Calculated properties

Crystal; Symmetry; Theory; Calculated band gap [eV]
C2H12B10; C2/m; HSE06 hybrid DFT; 7.45